Task: estimate the DFT (PBEsol) result for a neutral nitrogen self-interstitial in GeN4Si2 (P21/m, #11) (28 atoms per supercell).
Answer: largest shift of a host atom 0.188 Å

Q: What does DFT (PBEsol) give for N substituting for O (next to 3 Sc) in InScCdO4 (R3m) (1 in 16)?
A: The net spin moment of the cell is 1 μB and the largest spin moment on one atom is 0.544 μB.

Q: What does DFT (PBEsol) give for N5Sc4Y (C2/m, #12) (remark: without LO-TO splitting)?
A: The highest zone-center phonon is 612 cm-1.

Task: estimate the DFT (PBEsol) result for Ge4NbRe (C2/m, #12).
Answer: volume 15.1 Å³/atom

Task: estimate the DFT (PBE) result for a neutral copper self-interstitial in Al3Cu2 (P-3m1, #164) (Al-rich environment, 45 atoms per supercell) (remark: doubtful).
Answer: formation energy 0.41 eV

Task: estimate the DFT (PBEsol) result for substitutional silver on the rhodium site in AsLiRh2 (Fm-3m, #225) (sublattice concentration 1/16).
Answer: substitution energy 1.89 eV

Task: estimate the AM05 result for AlBi2HfTl (P-4m2, #115).
Answer: density of states within about 0.4 eV of the Fermi level 0.639 states/eV per atom

Q: What does DFT (PBEsol) give for AgAuSn (I4mm, #107)?
A: The formation energy is -0.09 eV/atom.

Q: What does DFT-LDA give for a two-dimensional (2D) nanosheet of 1T-Se2Ti (number of layers: 1) (remark: doubtful)?
A: The work function is 5.58 eV.

Task: estimate the DFT-LDA result for the (11-20) surface of FePd (R-3m, #166) (thickness t = 9.5 Å) (remark: doubtful: it includes the strain energy of another functional's geometry).
Answer: surface energy 2.31 J/m2

Task: estimate the DFT (PBE) result for fcc Pd.
Answer: lattice constant a 3.941 Å
In experiments on it, a = 3.88 Å.

Q: What does DFT-LDA give for the (100) surface of PtZnZr4 (C2/m, #12) (thickness t = 5.4 Å) (remark: doubtful: the cell's symmetry or starting geometry may have kept it from a lower structure)?
A: The density of states within about 0.2 eV of the Fermi level is 1.467 states/eV per atom.

Q: What does r2SCAN+rVV10 give for the (010) surface of GeO4Si (Cmmm, #65) (thickness t = 15.3 Å)?
A: The electron affinity is 5.35 eV.

Q: What does rVV10 give for the (100) surface of Si3Sn (Pmn21, #31) (H-terminated 4.0 Å slab) (remark: doubtful: it includes the strain energy of another functional's geometry)?
A: The surface energy relative to the bulk and H2 molecules is 0.291 J/m².

Task: estimate the DFT-LDA result for a two-dimensional (2D) nanosheet of MoTe6W2.
Answer: ionization potential 5.03 eV

Q: What does DFT (PBE) give for a neutral phosphorus-on-antimony antisite in Al6As4PSb (P3m1, #156) (48-atom cell, μi = μi(pure element))?
A: The formation energy is -1.18 eV.

Task: estimate the DFT-LDA result for a two-dimensional (2D) nanosheet of SiSnTe (P4/nmm, #129) (number of layers: 2).
Answer: work function 5.20 eV

Q: What does DFT (PBEsol) give for Br6MgSn2 (P-31m, #162)?
A: The volume is 30.7 Å³/atom.

Task: estimate the DFT (r2SCAN) result for the (100) surface of CoNi2Si6 (Immm, #71) (thickness t = 5.6 Å) (remark: doubtful: it includes the strain energy of another functional's geometry).
Answer: surface energy 1.69 J/m2

Task: estimate the hybrid DFT (HSE06) result for the (11-20) surface of Bi2Mg2Sr (P-3m1, #164) (thickness t = 9.6 Å).
Answer: ionization potential 4.30 eV

Q: What does DFT (PBEsol) give for Hg2SSe (Pmc21, #26)?
A: The lattice constant a is 4.248 Å, the lattice constant b is 7.365 Å, the lattice constant c is 6.945 Å, the density is 7.829 g/cm³, the mean distance to the nearest neighbour is 2.577 Å and the shortest distance between two atoms is 2.552 Å.

Q: What does DFT-LDA give for a neutral sulfur monovacancy in pyrite-type CuS2 (24 atoms per supercell)?
A: The density of states within about 0.4 eV of the Fermi level is 0.525 states/eV per atom.

Q: What does DFT (r2SCAN) give for a neutral germanium monovacancy (site 1 of 2) in Ge2HfO8Sn (C2, #5) (24 atoms per supercell)?
A: The mean outward shift of the defect site's first shell of neighbours is 0.168 Å and the largest shift of a host atom is 0.209 Å.

Q: What does DFT (PBEsol) give for CaNbO6SrTi (Pmmm, #47)?
A: The formation energy is -3.10 eV/atom.

Q: What does DFT (PBEsol) give for SeSn2Te (R-3m, #166)?
A: The volume is 28.4 Å³/atom.

Q: What does DFT (PBE) give for a neutral fluorine interstitial in O8Sn3Ti (C222, #21) (36 atoms per supercell)?
A: The net spin moment of the cell is 1 μB and the largest spin moment on one atom is 0.574 μB.

Q: What does PBE+D3(BJ) give for GaInSe2 (R3m, #160)?
A: The elastic constant C33 is 36.63 GPa and the elastic constant C44 is 11.50 GPa.

Task: estimate the DFT (PBE) result for the (11-20) surface of PtIr (R-3m) (5.5 Å film).
Answer: work function 5.29 eV

Task: estimate the DFT (PBE) result for the (001) surface of HNb (I4/mmm, #139) (thickness t = 7.9 Å) (remark: doubtful: it includes the strain energy of another functional's geometry).
Answer: surface energy 2.37 J/m2

Task: estimate the PET-OMAD-S (machine-learned potential) result for the (100) surface of gamma-N3Nb4 (I4/mmm, #139) (thickness t = 8.7 Å).
Answer: surface energy 1.47 J/m2

Q: What does DFT (r2SCAN) give for substitutional indium on the tin site in alpha-OSn (P4/nmm, #129) (sublattice concentration 1/16) (remark: doubtful: it includes the strain energy of another functional's geometry)?
A: The substitution energy is 0.11 eV.

Task: estimate the DFT (r2SCAN) result for a neutral zinc self-interstitial in AlO4ScZn (R3m, #160) (28-atom cell, μi = μi(pure element)) (remark: doubtful: it includes the strain energy of another functional's geometry).
Answer: formation energy 5.35 eV